| formula | symmetry | case | theory | remark | WF [eV] |
|---|---|---|---|---|---|
| BaCaZn | - | (100) slab, thickness ≈ 14 Å, indices referred to the ordered cell, Sr substituted for the outermost Ca | vdW-DF3-opt2 | - | 2.94 |
| tin sesquiselenide | P-3m1 | two-dimensional crystal, 2L | r2SCAN+rVV10 | - | 5.03 |
| Ca<sub>3</sub>Cu<sub>2</sub>Al<sub>7</sub>(100) surface | C2/m | 13.5 Å thick film | LDA | - | 3.68 |
| NbPt | - | (100) film, about 9 Å thick, with Ti for the outermost Nb | HSE06 | - | 4.20 |
| LaCoNiP<sub>2</sub> | - | (100) slab, about 8 Å thick, with gadolinium in place of the outermost lanthanum | GGA-PBEsol | - | 4.19 |
| Zr2Ag3 | I4/mmm | (110) surface, 7.1 Å film | v2-sregTM | - | 4.05 |
| BaZn<sub>2</sub>Sb<sub>2</sub>(100) surface | P4/nmm | 7.6 Å thick film | LDA | - | 3.91 |
| YRhPdIn(110) surface | F-43m | 9.4 Å thick film | MGGAC | - | 3.70 |
| Ti<sub>2</sub>TaW<sub>2</sub>Mo<sub>4</sub>(001) surface | C2/m | 13.4 Å thick film | GGA-PBEsol | - | 4.61 |
| Au<sub>5</sub>AgZn<sub>4</sub>(110) surface | P4/mmm | 6.4 Å thick film | r²SCAN | - | 4.72 |
| YMnGe | - | (001) slab, thickness ≈ 14 Å, indices referred to the ordered cell, La substituted for the outermost Y | HISS | doubtful | 2.82 |
| Fe<sub>5</sub>As(010) surface | Cmmm | 5.9 Å thick film | HSE06 | doubtful | 4.80 |
| Fe<sub>2</sub>CoPt(100) surface | I-4m2 | 7.2 Å thick film | HISS | doubtful | 4.23 |
| Sb<sub>5</sub>Se<sub>5</sub>S<sub>2</sub>(100) surface | C2/m | 13.1 Å thick film | LDA | - | 4.66 |
| Ag<sub>4</sub>ZnIn<sub>2</sub>(100) surface | C2/m | 17.4 Å thick film | r2SCAN+D3(BJ)-ATM | doubtful | 3.98 |
| Au<sub>3</sub>Ag<sub>2</sub>(110) surface | P4/m | 4.5 Å thick film | GGA-PBEsol | - | 4.74 |
| LaRuIrP2 | P4/nmm | (100) surface, 8.4 Å film | vdW-DF-C09 | - | 3.79 |
| BaPdCuGa<sub>2</sub>(110) surface | P4/nmm | 8.7 Å thick film | LDA | - | 3.05 |
| HfNiAuAl | P-3m1 | (10-10) surface, 11.0 Å film | HISS | - | 3.87 |
| VMnFeCo(110) surface | F-43m | 8.0 Å thick film | GGA-PBEsol | doubtful | 4.84 |
| Sc<sub>2</sub>N(001) surface | I4<sub>1</sub>/amd | 4.7 Å thick film | GGA-PBEsol | - | 2.81 |
| Mn<sub>3</sub>Ga<sub>2</sub>Al<sub>2</sub>(100) surface | C2/m | 4.0 Å thick film | r²SCAN | - | 4.36 |
| Hf<sub>2</sub>VN<sub>3</sub>(10-10) surface | P-3m1 | 10.8 Å thick film | r²SCAN | doubtful | 3.74 |
| Sc<sub>4</sub>HfN<sub>5</sub>(010) surface | Immm | 4.5 Å thick film | r²SCAN | - | 2.17 |
| Y<sub>2</sub>InSn<sub>2</sub>(100) surface | P4/mbm | 15.4 Å thick film | GGA-PBEsol | - | 3.41 |
| Nb<sub>2</sub>W<sub>3</sub>Mo<sub>4</sub>(0001) surface | P-3m1 | 16.6 Å thick film | r2SCAN+SOC | - | 4.10 |
| TiNbCN | I41md | (110) surface, 7.7 Å film | HSE06 | - | 3.44 |
| Y4Ag2ZnAl | R-3m | (10-10) surface, 4.4 Å film | r²SCAN | - | 3.21 |
| BaGdO<sub>2</sub>(11-20) surface | R-3m | 7.1 Å thick film | r²SCAN | - | 2.44 |
| CoPdSb<sub>2</sub>(10-10) surface | P-3m1 | 10.3 Å thick film | HISS | - | 4.82 |
| platinum | - | (10-10) slab, about 10 Å thick, with rhodium in place of the outermost platinum | HSE06 | - | 4.90 |
| Zr<sub>2</sub>NiSi<sub>2</sub>(010) surface | C2/m | 7.7 Å thick film | LDA | - | 4.34 |